Computed values

clean β-Si$_3$N$_4$(10$\bar{1}$0) surface, surface N atom (bonded to 3 Si; 2.0 Å below the adsorbate-free surface's top heavy atom; N-Si 1.72 to 1.75 Å) beside reacted InMe3 (split into CH3In (on N) and 2 × CH3 (on Si)), coverage 0.76 per nm² / HSE06 ΔSCF on r²SCAN+rVV10 geometries (remark: its lab check passed, but had no case like this; other products may be lower) / N 1s BE (vs. E$_{vac}$ of the adsorbate-free surface, one-point calibration to experiment) 402.83 eV / N 1s binding energy shift relative to the substrate peak -0.76 eV